| Crystal | Symmetry | Case | Method | Separation of the indium–phosphorus neighbours most extended by the load at 0% applied compressive strain [Å] | Separation of the indium–phosphorus neighbours most extended by the load at 0.8% applied compressive strain [Å] | Separation of the indium–phosphorus neighbours most extended by the load at 2% applied compressive strain [Å] | Separation of the indium–phosphorus neighbours most extended by the load at 4% applied compressive strain [Å] | Separation of the indium–phosphorus neighbours most extended by the load at 6% applied compressive strain [Å] | Separation of the indium–phosphorus neighbours most extended by the load at 8% applied compressive strain [Å] |
|---|---|---|---|---|---|---|---|---|---|
| InP | F-43m | in compression along [110], other stresses relaxed | r²SCAN | 2.558 | 2.556 | 2.555 | 2.552 | 2.549 | 2.545 |